{"formula": "C7H3F2N", "sg": "P21/m, No. 11", "xc": "GW (G0W0 from PBEsol)", "computed minimum direct energy gap [eV]": 6.243}
{"formula": "GaAl3P2As2", "sg": "Amm2, No. 38", "case": "-1.6% (010) biaxial strain", "xc": "HSE06 hybrid DFT", "computed minimum direct energy gap [eV]": 1.898, "strain energy [meV/atom]": 6.107, "mean in-plane stress σ_∥ (positive = tensile) [GPa]": -2.853}
{"formula": "NCl", "sg": "P-1, No. 2", "xc": "HSE06 hybrid DFT", "computed minimum direct energy gap [eV]": 4.546}
{"formula": "Sr3ZrTi2O9", "sg": "P-3m1, No. 164", "xc": "evGW0@r2SCAN", "computed minimum direct energy gap [eV]": 4.557}